With HSE06 ΔSCF, we obtain for an added Al atom (bonded to 3 N at 1.75 to 1.81 Å; 1.8 Å into the amorphous Si3N4 from the interface) at a Si dangling bond (backed by three N) with Al in place of the Si (charge 0; 1.8 Å into the amorphous Si3N4 from the interface) in a stack of SiO2 on Si3N4 (remark: atoms' shifts narrowly missed their lab check; one small model of the interface) an Al 2p core-level binding energy referenced to the a-Si₃N₄ VBM (calibrated against one experimental line) of 73.28 eV.